Calculated properties

1. RuPt2Au in R-3m: r2SCAN (remark: metallic, and in good metals electrons carry most of the heat) B/G 3.39, longitudinal sound velocity 4.24 km/s, v_t 1.95 km/s, mean acoustic wave velocity 2.20 km/s, Debye temperature 263 K, minimum lattice thermal conductivity κ_min 0.73 W m⁻¹ K⁻¹
2. CaPdZn4 in F-43m: r2SCAN mean Bader atomic volume of calcium 12.3 Å³, mean Bader atomic volume of palladium 22.0 Å³, mean Bader atomic volume of zinc 15.2 Å³